| Crystal | Symmetry | Case | Functional | Remark | Result |
|---|---|---|---|---|---|
| GeSi6C6Sn | Cm | neutral Si vacancy (site 2 of 6), 28-atom cell | PBEsol | doubtful: it relaxed to a cell whose proportions differ from the given one's by over 8% | density of states within about 0.4 eV of the Fermi energy 0.059 states/eV per atom |
| Ba2ScPbO6 | Fm-3m | - | HSE06 | doubtful: the average over energy may be far from the value at the Fermi level itself, and can even change the other way | density of states within about 0.4 eV of the Fermi energy 0.659 states/eV per atom |
| ordered Hf0.5Zr2.5Ru2 | P4/mmm | platinum substituting for ruthenium (site 1 of 2), 12.5% Pt substitution | PBEsol | - | density of states within about 0.4 eV of the Fermi energy 0.647 states/eV per atom |
| ErTl | Pm-3m | - | r2SCAN | - | density of states within about 0.4 eV of the Fermi energy 2.457 states/eV per atom; spin polarisation near the Fermi level -75.97 %; largest local spin magnetic moment μ_spin 2.768 μ_B |
| BaZnGa | Pnma | - | r2SCAN+D4 | - | density of states within about 0.4 eV of the Fermi energy 0.630 states/eV per atom |
| LaZnC | C2/m | nickel substituting for zinc, 1/8 substitution | PBEsol | - | density of states within about 0.4 eV of the Fermi energy 0.692 states/eV per atom |
| SrAu3Zn2 | P6/mmm | Li substituting for Zn, 25% Li | PBEsol+D3(BJ) | doubtful | density of states within about 0.4 eV of the Fermi energy 0.363 states/eV per atom |
| In5N3P2 | R3m | neutral nitrogen vacancy (site 1 of 3), 30-atom host supercell | PBEsol | doubtful: it relaxed to a cell whose proportions differ from the given one's by over 8% | density of states within about 0.4 eV of the Fermi energy 0.166 states/eV per atom |
| Ca2Rh6B | Fm-3m | neutral rhodium vacancy, 36-atom host supercell | SCAN+rVV10 | - | density of states within about 0.4 eV of the Fermi energy 0.758 states/eV per atom |
| Y8CSe3S4 | R-3m | neutral Se vacancy, 32-atom cell | HSE06 | - | density of states within about 0.4 eV of the Fermi energy 0.309 states/eV per atom |
| ordered Hf0.5Ti1.5Al | P-3m1 | vanadium substituting for hafnium, 1/6 substitution | N12 | - | density of states within about 0.4 eV of the Fermi energy 1.042 states/eV per atom |
| Y7Pd2Se2 | Imm2 | neutral palladium vacancy, 33-atom host supercell | HSE06 | - | density of states within about 0.4 eV of the Fermi energy 0.694 states/eV per atom |
| Co4NiCu | P-6 | palladium substituting for copper, 1/6 substitution | PBEsol | - | density of states within about 0.4 eV of the Fermi energy 1.020 states/eV per atom; spin polarisation near the Fermi level -65.99 %; largest local spin magnetic moment μ_spin 1.703 μ_B |
| Ca3Mg2Al | P2/m | neutral Mg-on-Al antisite, 48-atom cell | LDA | - | density of states within about 0.4 eV of the Fermi energy 0.731 states/eV per atom |
| Ti8CO4 | P-4m2 | - | GFN1-xTB (tight binding) | - | density of states within about 0.4 eV of the Fermi energy 2.159 states/eV per atom |
| Sc3ZnO | Pm-3m | neutral scandium on the zinc site, 40-atom host supercell | optPBE-vdW | - | density of states within about 0.4 eV of the Fermi energy 0.692 states/eV per atom |